When SnBaAs$_2$ [I4/mcm] is calculated with r2SCAN+rVV10, the Ba 5d partial density of states at the Fermi level per eV per Ba atom is 0.004, the Sn 5s partial density of states at the Fermi level per eV per Sn atom is 0.003, the Sn 5p partial density of states at the Fermi level per eV per Sn atom is 0.002, the As 4s partial density of states at the Fermi level per eV per As atom is 0.001 and the As 4p partial density of states at the Fermi level per eV per As atom is 0.038.
When AlHfY$_2$N [P4/mmm] is calculated with r2SCAN, the (ρλ)_max (worst transport axis) is 15.8 ×10⁻¹⁶ Ω m².
When LiCuRhF6 [C2/c] is calculated with r2SCAN, the closest Li–F contact distance is 1.92 angstrom, the closest Cu–F contact distance is 1.93 angstrom and the closest Rh–F contact distance is 1.96 angstrom.
We ran r2SCAN on In$_2$AuLa$_3$ [P4/mmm] and found that its real part ε$_1$ of the complex permittivity for 633 nm light is -6.3 and its absorptive part ε$_2$ of the complex permittivity for 633 nm light is 24.
We ran r2SCAN on AlInBa$_2$O$_5$ [Imma] and found that its B/G is 1.90, its v$_l$ is 5.70 km/s, its transverse sound velocity is 3.17 km/s, its average sound velocity is 3.53 km/s, its Debye characteristic temperature is 423 K and its amorphous limit of the lattice thermal conductivity is 1.1 W/m-K.
When Mg3AgZn [Cmcm] is calculated with r2SCAN, the N(E$_F$) is 0.30 per eV per atom.
We ran r2SCAN+rVV10 on DyNa$_3$I$_6$ [C2] and found that its average volume per atom is 37.3 A^3/atom.
When Ba4GdSbO8 [Cmmm] is calculated with r2SCAN, the electron effective mass along the a axis is 0.50 m_0, the conduction-band effective mass along c is 0.51 m_0 and the electron effective mass along the b axis is 0.80 m_0.
We ran r2SCAN on Fe$_6$Mo$_2$P$_3$ [Pmmn] and found that its total magnetic moment per atom is 1.22 μB/atom.
We ran r2SCAN on Pd$_2$IrPa [P4/mmm] and found that its spectral position of the reflectivity minimum is 430 nm and its R at the reflectance dip is 49 %.
When Cs2LiNpBr6 [#225] is calculated with r2SCAN+rVV10 shifted to the HSE06 gap, the static index of refraction (electronic only) is 1.76, the clamped-ion dielectric permittivity ε(∞) is 3.09, the real refractive index (589 nm) is 1.79, the Abbe number V$_d$ is 37, the photon energy at which the direct absorption coefficient reaches 1 μm⁻¹ is 4.63 eV and the calculated absorption onset relative to the band gap is 0.94 eV.
We ran r2SCAN on Cr$_4$LaN$_4$ [I4/m] and found that its R at λ = 450 nm is 39 %, its R at λ = 550 nm is 44 %, its R at λ = 633 nm is 47 % and its R at λ = 650 nm is 48 %.